First-principles data

With optB88-vdW, we obtain for CoNi5 (space group P4/mmm) a theoretical E$_{gap}$ of 0.00 eV.